Calculated properties

At the r2SCAN+rVV10 with HSE06 band edges level, antisite Al on the In sublattice in ordered AgIn₀.₅Al₀.₅Se₂ [No. 82] (at the chemical potential limit most favorable to the defect) shows a formation energy with Fermi level in mid gap of 0.05 eV. At the r2SCAN with HSE06 band edges level, interstitial O in SbO2F [Cc] (in equilibrium with the phases into which the crystal would decompose) shows a formation energy with Fermi level in mid gap of 2.69 eV. At the r2SCAN+rVV10 with HSE06 band edges level, Sb vacancy in Ga2AlSb3 [I-4m2] (site 2c at 0 0.5 0.25, in the growth that favours it most) (remark: further charges may be stable) shows a formation energy with Fermi level in mid gap of 2.54 eV. At the r2SCAN with HSE06 band edges level, Ag vacancy in Ag2B2SeS3 [C2] (in the growth that favours it most) shows a formation energy with Fermi level in mid gap of -0.55 eV. According to r2SCAN+rVV10 with HSE06 band edges, antisite Ge on the Si sublattice in GeSiSe₃ [No. 12] (at the chemical potential limit most favorable to the defect) has a formation energy with Fermi level in mid gap of -0.09 eV. At the r2SCAN+rVV10 with HSE06 band edges level, Cl vacancy in Cs2LiScCl6 [R-3m] (site 18h at 0.16 0.84 0.46, in the growth that favours it most) shows a formation energy with Fermi level in mid gap of -0.94 eV. According to r2SCAN+rVV10 with HSE06 band edges, Ho substituting for Cu in KCu₂NbSe₄ [No. 40] (4b site (0.25, 0.39, 0.25), under growth conditions most favorable to the defect) has a formation energy with Fermi level in mid gap of 3.28 eV. According to r2SCAN+rVV10 with HSE06 band edges, Cl substituting for O in bismuthyl nitrate [No. 54] (equilibrated with the material's decomposition phases, lattice site 4c (0, 0.51, 0.25)) (remark: further charges may be stable) has a formation energy with Fermi level in mid gap of 3.02 eV. At the r2SCAN with HSE06 band edges level, interstitial O in Ag2Ta4O11 [R-3c] (in equilibrium with the phases into which the crystal would decompose) (remark: further charges may be stable) shows a formation energy with Fermi level in mid gap of 0.95 eV. At the r2SCAN+rVV10 with HSE06 band edges level, Sn on In's site in In4As3P [Pmm2] (site 1a at 0 0 0, in the growth that favours it most) shows a formation energy with Fermi level in mid gap of -0.24 eV. According to r2SCAN+rVV10 with HSE06 band edges, interstitial Te in MgGeTe2 [R-3m] (in the growth that favours it most) (remark: further charges may be stable) has a formation energy with Fermi level in mid gap of 2.03 eV. At the r2SCAN with HSE06 band edges level, Mg substituting for Li in lithiowodginite (LiTa₃O₈) (at the chemical potential limit most favorable to the defect) (remark: further charges may be stable) shows a formation energy with Fermi level in mid gap of -1.84 eV.